Computed values

When molybdenum adatom layer on the silicon-terminated (112) surface of the tetragonal polymorph of MoSi2 (1.24 nm² cell) is calculated with RPBE//rev-vdW-DF2 (remark: not checked against measurements; at best metastable in rev-vdW-DF2; lies above a mixture of thinner and denser layers in rev-vdW-DF2; may be far too high, as forms that rebuild the surface were set aside), the mean formation energy per adsorbate (11.3 per nm², against Mo(s)) is 0.56 eV. We ran r2SCAN+rVV10//rev-vdW-DF2 on cyclopentadienyl adsorbates on molybdenum (111) (1.55 nm² cell) (remark: not checked against measurements; at best metastable in rev-vdW-DF2; a forced packing, past saturation) and found that its mean formation energy per adsorbate (5.8 per nm², against CH4(g) and H2(g)) is 5.87 eV. We ran rev-vdW-DF2 on an adsorption layer of CH3O on the (021) facet of TiSi2 (C49 phase, silicon termination, cell edges a < c < b) (1.36 nm² cell) (remark: not checked against measurements) and found that its mean formation energy per adsorbate (0.7 per nm², against CH4(g), H2O(g) and H2(g)) is -0.38 eV, its mean formation energy per adsorbate (3.7 per nm², against CH4(g), H2O(g) and H2(g)) is -0.21 eV, its mean formation energy per adsorbate (5.2 per nm², against CH4(g), H2O(g) and H2(g)) is -0.11 eV and its mean formation energy per adsorbate (7.4 per nm², against CH4(g), H2O(g) and H2(g)) is 0.00 eV.